Within DFT (r2SCAN), an Au interstitial defect (Au_i) in monoclinic HfO2 (P21/c, No. 14) (net spin 0 μB at charge +1 and 1 μB at charge 0) (remark: one charge is never the lowest (negative U); such energies were too low in their lab check) is found to have a vertical emission energy for recombination of a conduction band electron with the defect in charge state +1 of 0.26 eV and a vertical photoionization energy for electron emission from charge state 0 of 2.49 eV.
Within r2SCAN+rVV10, the reaction N-H* + MoO2(acac)2 → N-MoO(OH)(acac)2* (MoO2(acac)2 = bis(acetylacetonato)dioxomolybdenum) on amorphous Si3N4 with 4.3 NH2 and 4.3 NH per nm² (2.33 nm² cell) (remark: not checked against measurements; its edge-sharing tetrahedra may be unusually reactive; one patch of a glass that a learned potential made; the slab has a lower form) is found to have a ΔE_rxn (separated reactants → adsorbed products, surface annealed) of -0.70 eV.
Within LAK on r2SCAN geometries, an O atom (bonded to 3 In at 2.07 to 2.17 Å) in amorphous form of In2O3 (defect-free, quenched sample 4) (remark: such values missed their lab check; a learned potential made the glass) is found to have a C_Q(¹⁷O) of 3.96 MHz.
Within HSE06 on r2SCAN geometries, bulk SnO2 (P42/mnm) in which As substitutes for 6.25 mol% of the Sn (dopant density 1.7×10²¹ cm⁻³) (periodic array of neutral dopants, at the undoped r2SCAN lattice, no spin-orbit coupling) (remark: this method missed its lab check; the Fermi level is uncertain) is found to have a Fermi energy measured from the top of the valence band of 3.661 eV and a blue shift of the absorption edge of 1.070 eV.
Within CCSD(T)//ωB97X-D3(BJ), the gas-phase dissociative ionization e⁻ + AlMeBr2 → AlBr2 + CH3⁺ + 2 e⁻ (remark: not checked against measurements) is found to have a thermodynamic energy threshold E_thr at 0 K of 13.32 eV.
cubic SrTiO3 (Pm-3m, No. 221) (cubic perovskite structure, in shear on (001) along [110], other stresses relaxed) was studied in DFT (PBEsol) (remark: in r2SCAN the structure is unstable, or nearly so, even before it's strained), where its true (Cauchy) shear stress when sheared by 21% equals 23.7 GPa, its true (Cauchy) shear stress when sheared by 24.5% equals 27.0 GPa, its true (Cauchy) shear stress when sheared by 28% equals 29.8 GPa, its true (Cauchy) shear stress when sheared by 31.5% equals 31.3 GPa, its true (Cauchy) shear stress when sheared by 35% equals 31.7 GPa and its true (Cauchy) shear stress when sheared by 38.5% equals 31.0 GPa.
Cu at the Σ3 (112)[1-10] symmetric tilt grain boundary in fcc Ir (1.38 solute atoms per nm²) was studied in DFT (PBEsol) (remark: the same calculation in r2SCAN missed its lab check), where its segregation energy at the most stable site, relative to the most stable site in bulk Ir (negative = bound) equals -0.20 eV.
Within r2SCAN+rVV10, the reaction Ru(PhEt)(Et-chd) → Ru(PhEt)* + Et-chd* (Ru(PhEt)(Et-chd) = (1-ethyl-1,4-cyclohexadiene)(ethylbenzene)ruthenium) at a full inhibitor layer of ethanol (bound by EtOH → C2H5O* + ½ H2; 6.7 per nm²) on bare TiN(100) (1.78 nm² cell) (remark: not checked against measurements; a surface atom is drawn up, over an unknown barrier; from a constrained structure, not a true saddle) is found to have a transition-state level, with the zero of energy at the separated reactants of 5.71 eV and a ΔE‡ shift of the TS level by the inhibitor (inhibited − uninhibited, best site on each) of 5.60 eV.